With DD-RSH-CAM, we obtain for Ta at the Zn position (Ta_Zn) in MgO2Zn [Pmc2_1, No. 26] (ordered alloy) (remark: a lower state may be missing) a 300 K emission peak width (FWHM) for capture of a VBM hole by the +2 charge state of 0.54 eV.
With HSE06, we obtain for Nb at the Al position (Nb_Al) in AlAs4In3 [P-43m, No. 215] (ordered alloy) a PL band width W(300 K) for electron capture by the +1 state of 0.19 eV.
Calculations on C at the Al position (C_Al) in AlInP2 [P-4m2, No. 115] with HSE06 (remark: a charge may not be stable; this method missed its lab check on levels) yield a 300 K emission peak width (FWHM) for capture of a VBM hole by the 0 charge state of 0.50 eV.